Simulation summary

- gas-phase abstraction from the hafnium complex Hf(N(CH<sub>3</sub>)<sub>2</sub>)4 by CH<sub>3</sub>, yielding Hf(CH<sub>3</sub>NCH<sub>2</sub>)(N(CH<sub>3</sub>)<sub>2</sub>)3 and CH<sub>4</sub>: transition-state theory with Eckart tunneling on ωB97M-V//ωB97X-D3(BJ) (remark: not checked against measurements) log₁₀ of the rate coefficient in cm³ molecule⁻¹ s⁻¹ at 100 °C in the high-pressure limit -17.1, log₁₀ of the rate coefficient in cm³ molecule⁻¹ s⁻¹ at 200 °C in the high-pressure limit -16.2, log₁₀ of the rate coefficient in cm³ molecule⁻¹ s⁻¹ at 300 °C in the high-pressure limit -15.6, log₁₀ of the rate coefficient in cm³ molecule⁻¹ s⁻¹ at 400 °C in the high-pressure limit -15.2
- the gas-phase oxidative addition Ir(EtCp)(CO) + H2O → IrH(EtCp)(OH)(CO): transition-state theory with Eckart tunneling on PBE0-D3(BJ)//ωB97X-D3(BJ) (remark: the same calculation in ωB97M-V missed its lab check on rates; needs a change of spin, so may be far slower; another path, which needs no crossing of spins, may set the rate; overstated, as the saddle lies below the reactants; may be far slower at low pressure; strong spin-orbit coupling is left out) log10(k<sub>∞</sub>/cm³ molecule⁻¹ s⁻¹) at 100 °C on the singlet surface -10.8, log10(k<sub>∞</sub>/cm³ molecule⁻¹ s⁻¹) at 200 °C on the singlet surface -11.5, log10(k<sub>∞</sub>/cm³ molecule⁻¹ s⁻¹) at 300 °C on the singlet surface -12.0, log10(k<sub>∞</sub>/cm³ molecule⁻¹ s⁻¹) at 400 °C on the singlet surface -12.3